DFT results

| Compound | System | Method | Remark | ¹⁷O quadrupolar coupling constant C_Q [MHz] | Electric field gradient asymmetry parameter |
|---|---|---|---|---|---|
| a-In-Ga-O (cation ratio In:Ga = 3:1) | O atom (bonded to 3 In at 2.05 to 2.13 Å), no defects, quench #6 | r²SCAN | such values missed their lab check; a learned potential made the glass | 4.76 | 0.27 |